With r2SCAN meta-GGA, we obtain for Ti migration by the vacancy mechanism in RhSi (space group Pnma) (on Rh's site, paired with a vacancy of Rh, axes b < a < c) (remark: not checked against measurements; an upper bound; activation energies built on it missed their lab check) an E_m along [010] of 2.88 eV, an in-plane (001) migration barrier, upper bound of 3.08 eV, an E_m (3D), upper bound of 3.33 eV and an E_saddle,max (solute hops) − E_min (solute–vacancy pair) of 2.82 eV.
With r2SCAN meta-GGA, we obtain for diffusion of the pair of substitutional Mo and a vacancy on Al sites along the Σ5 (310)[001] symmetric tilt grain boundary in CsCl-type IrAl (remark: not checked against measurements; not relaxed in its magnetic state) an E_m along [001] of 2.11 eV, a minimum migration barrier over directions, relative to the bulk value of -1.64 eV and a migration barrier in the easiest direction minus the bulk's, plus the segregation energy of -3.13 eV.
With PBEsol on r2SCAN geometries, we obtain for La migration by the vacancy mechanism in HfC (space group Fm-3m) (on Hf's site, paired with a vacancy of Hf) (remark: not checked against measurements; an upper bound; a lower path may be missing; activation energies built on it missed their lab check) an E_m (3D) of 5.04 eV and an E_saddle,max (solute hops) − E_min (solute–vacancy pair) of 5.04 eV.
With RPBE on r2SCAN geometries, we obtain for Ga diffusion via vacancies in ZrN (space group Fm-3m, no. 225) (occupying the N lattice site, associated with a missing N atom) (remark: not checked against measurements; activation energies built on it missed their lab check) an E_m (3D) of 2.98 eV and an E_saddle,max (solute hops) − E_min (solute–vacancy pair) of 2.98 eV.
With optB86b-vdW on r2SCAN geometries, we obtain for interstitial Co (Co_i) diffusion in NbSi2 (space group P6_222, no. 180) (remark: not checked against measurements) an E_m along [100] of 2.43 eV, an E_m (3D) of 2.47 eV and a solution energy at the highest saddle point, relative to bulk Co of 3.34 eV.
Calculations on interstitial Mg (Mg_i) diffusion in Ta2C (space group P-3m1, no. 164) with optB86b-vdW on r2SCAN geometries (remark: not checked against measurements) yield a migration barrier within the (001) plane of 3.09 eV, an E_m (3D), upper bound of 4.44 eV and a solution energy at the highest saddle point, relative to bulk Mg of 10.02 eV.
With DFT (PBEsol), we obtain for Pd migration by the interstitial mechanism in cubic BAs (space group F-43m) (path: the lowest for long-range travel, charge 0) (remark: not checked against measurements) an E_m of 0.99 eV, a ΔV_m (> 0 if the migration barrier rises under compression) of -1.3 Å3, a strain derivative of the migration barrier for biaxial strain in the (001) plane (tensile positive) of 17 meV/%, a minimum strain derivative of the migration barrier over orientations, uniaxial stress along [110] (tensile strain positive) of 8 meV/% and a max. dE_m/dε over orientations (uniaxial stress ∥ [110], tensile ε > 0) of 8 meV/%.
With PBEsol on r2SCAN geometries, we obtain for Au diffusion via vacancies in RuTi (space group Pm-3m, no. 221) (occupying the Ru lattice site, associated with a missing Ru atom) (remark: not checked against measurements; an upper bound; activation energies built on it missed their lab check) an E_m (3D) of 4.02 eV and an E_saddle,max (solute hops) − E_min (solute–vacancy pair) of 3.93 eV.
Calculations on diffusion of the pair of substitutional S and a vacancy on Si sites along the (103)[010] symmetric tilt grain boundary in C11b MoSi2 with r2SCAN meta-GGA (remark: not checked against measurements) yield an E_m along [010] of 2.11 eV, an E_m along [-301] of 2.52 eV, a minimum migration barrier over directions, relative to the bulk value of 0.96 eV and a migration barrier in the easiest direction minus the bulk's, plus the segregation energy of -0.45 eV.
With r2SCAN meta-GGA, we obtain for interstitial Cd (Cd_i) diffusion in TiTaN2 (space group I4_1/amd, no. 141) (ordered alloy) (remark: not checked against measurements) an E_m along [100] of 1.45 eV, an E_m (3D) of 1.92 eV, a solution energy at the highest saddle point, relative to bulk Cd of 13.11 eV, an energy of the true interstitial relative to the lowest-energy configuration, in which it occupies a host site of 0.64 eV and a diffusion barrier between interstitial sites, excluding paths that rest on a host atom's site of 1.28 eV.
Calculations on Au diffusion via vacancies in NbN (space group P-6m2, no. 187) (occupying the Nb lattice site, associated with a missing Nb atom) with RPBE on r2SCAN geometries (remark: not checked against measurements; activation energies built on it missed their lab check) yield a migration barrier within the (001) plane of 2.51 eV, an E_m (3D), upper bound of 3.33 eV and an E_saddle,max (solute hops) − E_min (solute–vacancy pair) of 1.66 eV.
With RPBE, we obtain for V_N-mediated S_N diffusion in θ-TaN (space group P-6m2, no. 187) (path: the lowest for long-range travel within one plane) (remark: not checked against measurements) an E_m of 4.40 eV.
Calculations on interstitial Mg (Mg_i) diffusion in Ta2N (space group P-31m, no. 162) with PBEsol on r2SCAN geometries (remark: not checked against measurements) yield a migration barrier within the (001) plane of 1.09 eV, an E_m (3D) of 1.36 eV and a solution energy at the highest saddle point, relative to bulk Mg of 9.16 eV.
Calculations on interstitial In (In_i) diffusion in ZrC (space group Fm-3m, no. 225) with PBEsol on r2SCAN geometries (remark: not checked against measurements) yield an E_m (3D) of 3.68 eV, a solution energy at the highest saddle point, relative to bulk In of 11.71 eV, an energy of the true interstitial relative to the lowest-energy configuration, in which it occupies a host site of 2.29 eV and a diffusion barrier between interstitial sites, excluding paths that rest on a host atom's site of 1.39 eV.
Calculations on interstitial Mo (Mo_i) diffusion in V2AlC (space group P6_3/mmc, no. 194) with HSE06 on r2SCAN geometries (remark: not checked against measurements; a hybrid on so coarse a k-mesh is unreliable in a metal) yield a migration barrier within the (001) plane of 1.03 eV.
With RPBE, we obtain for diffusion of the pair of substitutional As and a vacancy on Si sites along the Σ11 (113)[1-10] symmetric tilt grain boundary in fluorite NiSi2 (remark: not checked against measurements) an E_m along [1-10] of 1.46 eV, an E_m along [33-2] of 2.18 eV, a minimum migration barrier over directions, relative to the bulk value of 0.17 eV and a migration barrier in the easiest direction minus the bulk's, plus the segregation energy of -0.77 eV.